First-principles data

Within GGA-PBEsol, zinc-blende CdS in No. 216 (under an applied pressure of 2 GPa) is found to have a birefringence (n_e − n_o) of 0.000. As measured, CdS (P63mc) at ambient pressure has a size of the birefringence of 0.018 (single crystal, at 650 nm).
Mg3 P2 in No. 224 was studied in PBE+D3(BJ), where its birefringence (n_e − n_o) equals 0.000.
Within GGA-PBEsol, Al1 In1 O3 in No. 167 (remark: doubtful) is found to have a birefringence (n_e − n_o) of -0.031.